{"compound": "Ba2Co(SeO3)2Cl2", "space_group": "#58", "method": "r2SCAN+U", "MFA critical temperature T_c [K]": 11, "Weiss constant θ [K]": -11, "magnon bandwidth [meV]": 1.9, "largest spin-wave velocity [km/s]": 1.6}
{"compound": "SrCaSn2Cl8", "space_group": "P-1", "method": "r2SCAN+rVV10", "formation enthalpy [eV per atom]": -1.99}